1. HfAl in #63, C at a vacancy of Al near Al on Hf's site: RPBE + defect scattering theory (remark: not checked against measurements; another form has nearly the same energy) direction-averaged residual resistivity per atomic percent in the dilute limit 57.5 μΩ cm per at.%
2. reaction Ru(acac)2(CO)2(g) + 2 SiH4(g) → Ru(s) + 2 SiH3OC(CH3)(CHC(CH3)(O))(g) + CHCOH(g) + 1/2 O2(g), acac: acetylacetonate: CCSD(T) with measured sublimation enthalpies 298 K reaction enthalpy 3.85 eV
3. non-crystalline In-Zn oxide of metal composition In:Zn = 2:1, In atom (bonded to 6 O at 2.11 to 2.48 Å), defect-free, melt-quenched sample 8: LAK on r2SCAN geometries (remark: such values missed their lab check, which had only other elements; a learned potential made the glass) ¹¹⁵In NMR quadrupolar coupling parameter C_Q 156 MHz
4. fluorinated wurtzite ZnO(10-10) with 11.9 F per nm², surface Zn atom (bonded to F and 2 O, and to Cl of the adsorbate; 1.0 Å below the adsorbate-free surface's top heavy atom) beside reacted SiCl4 (split into Cl3Si (on O) and Cl (on Zn)), surface coverage 0.75 nm⁻²: r2SCAN+rVV10 (remark: the surface is metastable, as it has a lower form; other products may be lower) d(Zn–F) 1.97 Å, distance from Zn to its nearest bonded O neighbour 2.07 Å, Zn-O bond length (max) 2.10 Å, interatomic distance of the Zn-Cl bond (substrate to adsorbate) 2.30 Å
5. amorphous multicomponent oxide with In, Ga and Zn cations in a mole ratio of 1:2:1, O atom (bonded to 2 In and 1 Zn; 3.29 Å from the defect) at an O vacancy (charge 0; the missing O was bonded to 1 In and 2 Ga; nearest metals Ga at 1.6 Å, In at 1.9 Å, Ga at 2.4 Å, Zn at 2.8 Å and In at 3.6 Å): HSE06 on r2SCAN geometries (remark: such values missed their lab check; a learned potential made the glass) ¹⁷O quadrupole coupling C_Q (eQV_zz/h) 5.62 MHz
6. V2N in P-31m, Bi on V's site: r2SCAN meta-GGA (remark: not checked against measurements) dissolution energy of Bi with elemental bulk Bi and V as reference states 6.85 eV
7. TiO2-terminated tetragonal SrTiO3(001), initially clean, with 7.4 HF nm⁻² adsorbed, simulation cell with a 1.21 nm² cross-section parallel to the surface: r2SCAN+rVV10 (remark: a rebuilt layer, which a real surface needn't reach) vacuum level shift relative to the unmodified surface, referenced to the electrostatic potential deep in the slab 0.03 eV
8. Cu in #225, cleavage fracture on a (100) plane decorated with Zn_Cu substitutional defects, 3.92 Zn atoms/nm² (1 per 4 primitive surface cells), charge-neutral supercell, cleaved between atomic layers 1.79 Å apart: r2SCAN meta-GGA normal traction Tn at rigid opening δ = 0.25 Å 16.9 GPa, normal traction Tn at rigid opening δ = 0.45 Å 21.7 GPa, normal traction Tn at rigid opening δ = 0.56 Å 22.3 GPa, normal traction Tn at rigid opening δ = 0.65 Å 22.0 GPa, normal traction Tn at rigid opening δ = 0.9 Å 19.5 GPa, normal traction Tn at rigid opening δ = 1.4 Å 12.1 GPa
9. substitutional S–V_Al pair diffusion along the Σ3 (111)[1-10] symmetric tilt grain boundary in CsCl-type IrAl: RPBE (remark: not checked against measurements) migration barrier in the easiest direction minus the bulk's, plus the segregation energy -0.64 eV
10. Si-I, complex formed by a substitutional Bi atom and a substitutional C atom, charge 0, spin 1/2, about C3v symmetry, nucleus: Si with 3 Si at 2.33 to 2.34 Å and 1 Bi at 2.65 Å, 4.42 Å from the atom with the most spin, mean of 3 alike: PBEsol on HSE06 geometries net spin within the atom's Voronoi cell 0.070 electrons
11. Os2Al3 in #139, freestanding 2.83-nm-thick (001)-oriented thin film, 20-atomic-layer slab, both surfaces Al-terminated, unrelaxed spacing of 1.26 Å to the subsurface Os layer, T = 300 K, transport along [010]: PBEsol on rescaled r2SCAN geometries (remark: not checked against measurements) width-normalized ballistic conductance 19.7 G₀/nm, ballistic electrical conductance divided by cross-section area 0.539 ×10¹⁵ S/m², ballistic G/A as a fraction of the bulk value 0.966, conductivity relative to bulk at the same constant relaxation time 1.01
12. monoclinic ZrO2 in P21/c, Al on Zr's site next to interstitial H, charge -1, spin 1/2, about C1 symmetry: DD-PBE0 on HSE06 geometries (remark: this charge is never the stable one) total net spin on aluminum atoms 0.00 electrons, total net spin on hydrogen atoms 0.01 electrons, total net spin on oxygen atoms 0.29 electrons, total net spin on zirconium atoms 0.70 electrons
13. hydroxylated α-Al2O3(0001) surface with 15.3 bridging OH groups per nm², band of the O-H stretch of OH bonded to two Al (3 modes per cell) at the reacting site after the step O-H* + HfI4 → O-HfI3* + HI, cell covering 1.4 square nanometres: rev-vdW-DF2 (remark: such values missed their lab check in r2SCAN+rVV10; the product may have lower forms) harmonic band position averaged over modes with intensities as weights 3642 1/cm
14. Si40C44H60 model of a-SiC:H at 42 at% H, reaction Si-Si + H2S → Si-SH + H-Si of one molecule with one Si-Si bond, lowest located in a site search for this bond type: rev-vdW-DF2 on r2SCAN+rVV10 geometries (remark: the same calculation in r2SCAN+rVV10 missed its lab check on reaction energies; the glass is a bond-switching model) net reaction energy E_rxn (reference: molecule in vacuum and empty glass matrix, negative values favorable) 0.04 eV
15. (101) surface of α-cristobalite SiO2 with 4.9 Q³ silanols/nm², band of the umbrella of CH3 bonded to O (one mode per cell) at the reacting site after the step O-H* + SiMe3(OMe) → O-SiMe2(OMe)* + CH4, cell covering 1.6 square nanometres: rev-vdW-DF2 (remark: such values missed their lab check in r2SCAN+rVV10; the product may have lower forms) harmonic normal-mode frequency 1430 1/cm
16. InN (10-10) surface, otherwise clean, reaction Cl* + H* → HCl(g) (recombinative desorption) at two bonded surface atoms (In-Cl and N-H), cell cross-section 1.61 nm² parallel to the surface: RPBE//r2SCAN+rVV10 (remark: not checked against measurements) reaction energy ΔEr to the isolated products 2.67 eV, reaction energy ΔE before by-product desorption, products adsorbed 2.61 eV, ΔE_des of the gaseous product 0.06 eV